Compound & Space group & Functional & Result \\
\hline
V5W4Ru & P4/mmm & r²SCAN & states at Fermi level with spin-orbit coupling 0.51 per eV per atom; cohesive energy with spin-orbit coupling 6.12 eV/atom \\
orthorhombic EuTa₂N₄ & No. 63 & r²SCAN & states at Fermi level with spin-orbit coupling 0.61 per eV per atom \\
monoclinic IrAgBi₆ & No. 12 & r2SCAN+rVV10 & states at Fermi level with spin-orbit coupling 0.42 per eV per atom \\
RuIr3 & Pm-3m & r²SCAN & states at Fermi level with spin-orbit coupling 0.84 per eV per atom; cohesive energy with spin-orbit coupling 6.36 eV/atom \\
orthorhombic UIrGe & No. 62 & r²SCAN & states at Fermi level with spin-orbit coupling 0.43 per eV per atom \\
Ca2Pt3AgSn4 & P-4m2 & r²SCAN & states at Fermi level with spin-orbit coupling 0.40 per eV per atom \\
HfZr3Rh2 & P4mm & r²SCAN & states at Fermi level with spin-orbit coupling 0.70 per eV per atom; cohesive energy with spin-orbit coupling 6.16 eV/atom \\
rhombohedral PdRhTe₆ & No. 148 & r2SCAN+rVV10 & states at Fermi level with spin-orbit coupling 0.54 per eV per atom \\